Simulation summary

When HfI4 adsorbed on a full inhibitor layer of (dimethylamino)trimethylsilane (bound by SiMe3(NMe2) + H* → SiC3H9* + C2H7N; 2.8 per nm²) on amorphous SiO₂ with 4.1 OH/nm² (1.45 nm² cell, gas at 10 Pa) is calculated with transition-state theory on optB88-vdW//r2SCAN+rVV10 (remark: not checked against measurements; one patch of a glass that a learned potential made; the slab has a lower form; with estimated vibrations), the log10 of the equilibrium fractional coverage by the intact molecule, ignoring reactions (250 °C) is -8.9.